First-principles data

La3MgGa3Si2O14 (P321) was studied in GGA-PBEsol, where its largest longitudinal piezoelectric stress coefficient equals 0.02 C/m², its largest longitudinal piezoelectric strain coefficient equals 0.2 pC/N, its largest longitudinal piezoelectric voltage coefficient equals 0.9 mV m/N, its largest piezoelectric shear coefficient equals 4.4 pC/N, its hydrostatic piezoelectric coefficient equals 0.0 pC/N and its largest coupling of a longitudinal thickness vibration equals 0.0 %.